DFT results

Q: What does LAK give for Ca on the Sr site (Ca_Sr) (12-fold site) in n = 2 Ruddlesden–Popper Sr₃Ti₂O₇ (1 in 6) (remark: doubtful: it includes the strain energy of another functional's geometry)?
A: The substitution energy is 0.47 eV.

Task: estimate the MACE-MPA-0 (machine-learned potential) result for Co on the Ir site (Co_Ir) in Ru-Ir compound RuIr [R3̄m] (1 in 16).
Answer: substitution energy 0.34 eV

Q: What does PET-OMat-S (machine-learned potential) give for Sb on the Sn site (Sb_Sn) (site 1 of 5) in SnC (tin carbide) [P3m1] (1 in 15)?
A: The substitution energy is 0.93 eV.

Task: estimate the revPBE+D3(BJ) result for Sn on the P site (Sn_P) in Al₃PSb₂ [Cm] (1 in 5) (remark: doubtful).
Answer: substitution energy 2.10 eV

Task: estimate the LAK result for Sb on the Ge site (Sb_Ge) (next to 3 Si and 1 Sn) in SnSi₅C₄Ge₂ [R3] (1 in 4) (remark: doubtful: it includes the strain energy of another functional's geometry).
Answer: substitution energy 2.03 eV

Task: estimate the LDA result for Cl on the N site (Cl_N) (next to 1 Ti and 5 Zr) in Zr₃TiN₄ (zirconium titanium nitride) [P4/mmm] (1 in 16) (remark: doubtful: it includes the strain energy of another functional's geometry).
Answer: substitution energy 4.57 eV

Task: estimate the PBEsol result for Zn on the Si site (Zn_Si) (site 1 of 2) in TiNiSi₂ (titanium nickel silicide) [Pmm2] (1 in 16) (remark: doubtful: it includes the strain energy of another functional's geometry).
Answer: substitution energy 0.16 eV

Task: estimate the PBEsol result for Ir on the Pt site (Ir_Pt) (12-fold site) in Pt₅HgP (platinum mercury phosphide) [P4/mmm] (1 in 20).
Answer: substitution energy 1.17 eV

Task: estimate the r²SCAN+rVV10 result for Mg substituting for Sb in AsSbSe3 [Pnma] (1 in 8) (remark: doubtful: it includes the strain energy of another functional's geometry).
Answer: substitution energy -1.37 eV

Task: estimate the rev-vdW-DF2 result for Te substituting for I in BiSeI [Pnma] (1 in 8).
Answer: substitution energy 1.83 eV

Q: What does PBE give for O substituting for N (site 2 of 2) in delta-MoN [P63mc] (1 in 16)?
A: The substitution energy is -1.18 eV.

Task: estimate the r2SCAN result for Y on the Sr site (Y_Sr) in SrCu₄As₂ (strontium copper arsenide) [R3̄m] (1 in 4).
Answer: substitution energy -0.10 eV

Q: What does LDA give for Li substituting for Cd in CdZn7S8 [P3m1] (1 in 4) (remark: doubtful: it includes the strain energy of another functional's geometry)?
A: The substitution energy is -0.40 eV.

Task: estimate the PBE result for C substituting for N in Al3NP2 [C222] (1 in 4) (remark: doubtful: it includes the strain energy of another functional's geometry).
Answer: substitution energy 2.56 eV

Task: estimate the LDA result for Si on the Ga site (Si_Ga) in GaAs (gallium arsenide) [P3̄m1] (1 in 18) (remark: doubtful: it includes the strain energy of another functional's geometry).
Answer: substitution energy 0.25 eV

Q: What does PBE+D3(BJ) give for Ge substituting for P in Li3PS4 [Fmm2] (under -0.75% of biaxial strain in the (110) plane (on the ordered crystal's own axes), 1 in 4) (remark: doubtful: it includes the strain energy of another functional's geometry)?
A: The substitution energy is 1.28 eV.